Simulation summary

Calculations on the Σ3 (55-1)_1/(117)_2 ATGB (rotation axis [1-10]) in diamond-cubic Ge with r2SCAN (remark: may depend on the cell's size) yield a nearest-neighbour Ge–Ge distance of 2.40 Å.